## a-InGaZnO<sub>4</sub> cooled at a rate of 3 × 10¹² K/s, O atom (neighbours Ga at 1.86 Å (which has 4 O), Ga at 1.87 Å (5 O), In at 2.17 Å (6 O); 2.9 Å from the defect) at an O vacancy holding one H (charge +1; as H on metal; the missing O was bonded to 1 In, 1 Ga and 1 Zn; nearest metals Zn at 1.8 Å, In at 2.0 Å, Ga at 2.5 Å, Ga at 3.3 Å and In at 3.7 Å)
LAK ΔSCF on r2SCAN geometries results
remark: not checked against measurements; a learned potential made the glass; without the cell's charged background, about 0.2 eV higher per unit of positive charge
core-level O 1s binding-energy shift (relative to its element's mean in the defect-free film): -0.06 eV

## amorphous Ga<sub>2</sub>O<sub>3</sub> (a-Ga<sub>2</sub>O<sub>3</sub>), hydroxyl's O at interstitial H (charge +1)
HSE06 ΔSCF on r2SCAN geometries results
remark: a learned potential made the glass; without the cell's charged background, about 0.2 eV higher per unit of positive charge; some sites include a lasting rearrangement of the glass
core-level O 1s binding-energy shift (relative to its element's mean in the defect-free film, mean over 31 sites): 1.40 eV
core-level O 1s binding-energy shift (relative to its element's mean in the defect-free film, lowest of 31 sites): 0.75 eV
core-level O 1s binding-energy shift (relative to its element's mean in the defect-free film, highest of 31 sites): 2.02 eV
core-level O 1s binding-energy shift (relative to its element's mean in the defect-free film, mean over the 26 sites where it's bonded to 2 Ga): 1.41 eV
core-level O 1s binding-energy shift (relative to its element's mean in the defect-free film, mean over the 5 sites where it's bonded to 3 Ga): 1.37 eV

## hydroxylated monoclinic HfO2(-111), with 2.3 terminal OH and 2.3 bridging OH per nm², O atom (in AlClHO; bonded to H and Al, and to Hf of the surface) of the adsorbed product of the step O-AlMeCl* + H2O → O-AlCl(OH)* + CH4 (earlier: AlMe2Cl monomer binds at O-H and loses Me as CH4), coverage 0.76 per nm²
r2SCAN ΔSCF on r2SCAN+rVV10 geometries results
remark: not checked against measurements; the product may have lower forms
core-level O 1s binding-energy shift (relative to O bonded to 2 H in gaseous H2O): -2.29 eV
initial-state part of the O 1s shift (relative to O bonded to 2 H in gaseous H2O): 0.48 eV
final-state (screening) part of the O 1s shift (relative to O bonded to 2 H in gaseous H2O): -2.77 eV

## a-InGaZnO (In:Ga:Zn = 3:2:1), O atom (neighbours Ga at 1.91 Å (which has 5 O), In at 2.06 Å (6 O), In at 2.18 Å (6 O), In at 2.32 Å (6 O); 2.36 Å from the defect) at an O vacancy (charge +2; the missing O was bonded to 3 In and 1 Zn; nearest metals In at 2.3 Å, In at 2.3 Å, Zn at 2.5 Å, In at 2.5 Å and Ga at 3.4 Å)
HSE06 ΔSCF on r2SCAN geometries results
remark: not checked against measurements; a learned potential made the glass; includes a lasting rearrangement of the glass; without the cell's charged background, about 0.2 eV higher per unit of positive charge
core-level O 1s binding-energy shift (relative to its element's mean in the defect-free film): 0.10 eV

## fluorinated wurtzite ZnO(10-10) with 11.9 F per nm², O atom (bonded to C, and to Zn of the surface; accepting an H bond from O) of intact adsorbed hexafluoroacetylacetone (enol), adsorbed at a surface density of 0.75 × 10¹⁴ per cm²
PBEsol ΔSCF on r2SCAN+rVV10 geometries results
remark: not checked against measurements; the surface is metastable, as it has a lower form; at best metastable, as a reacted form is lower; a bond of the surface opens; less sure, as electrons probably drifted into a level that the hole pulls down
core-level O 1s binding-energy shift (relative to O bonded to C in gaseous Hhfac): 0.36 eV

## monoclinic-phase (001) HfO<sub>2</sub> on top of a-SiO<sub>2</sub>, O atom (bonded to 1 H at 0.98 Å, 1 Si at 1.67 Å and 1 Hf at 2.39 Å; bonded to the added H; 0.8 Å into the amorphous SiO2 from the interface) at interstitial H (charge +1; 1.7 Å into the amorphous SiO2 from the interface) in a stack
r2SCAN ΔSCF on HSE06 geometries results
remark: atoms' shifts narrowly missed their lab check; one small model of the interface
core-level O 1s binding-energy shift (relative to the same atom without the defect): 3.16 eV

## amorphous indium gallium oxide with an atomic In:Ga ratio of 2:1, O atom (neighbours Ga at 1.85 Å (which has 4 O), In at 2.24 Å (5 O), In at 2.34 Å (5 O), In at 2.54 Å (6 O); 2.3 Å from the defect) at an O vacancy holding one H (charge +1; as H on metal; the missing O was bonded to 2 In and 2 Ga; nearest metals Ga at 1.8 Å, In at 2.2 Å, Ga at 2.3 Å, In at 2.4 Å and Ga at 3.4 Å)
HSE06 ΔSCF on r2SCAN geometries results
remark: not checked against measurements; a learned potential made the glass; the structure isn't a minimum in HSE06; without the cell's charged background, about 0.2 eV higher per unit of positive charge
core-level O 1s binding-energy shift (relative to its element's mean in the defect-free film): 0.25 eV

## B1 magnesium monoxide, interstitial H atom neighboring a Ga atom occupying a Mg lattice site (H<sub>i</sub>–Ga<sub>Mg</sub>), charge 0, atom: O with 5 Mg at 1.92 to 2.18 Å, 2.0 Å from the defect
HSE06 ΔSCF on r2SCAN geometries results
remark: such values missed their lab check
core-level O 1s binding-energy shift (relative to the perfect crystal): -1.02 eV